Calculated properties

compound, symmetry, system, method, remark, substitutional energy [eV]
BaBi4O6Cl2, "I4/mmm, tetragonal", "I_Cl defect, 1-in-4 replacement", HSE06+D3(BJ), doubtful: it includes the strain energy of another functional's geometry, 0.67
Pt4GaSi, "P4/mmm, tetragonal", "Ge_Ga defect, 1-in-4 replacement", r2SCAN+SOC, -, 0.61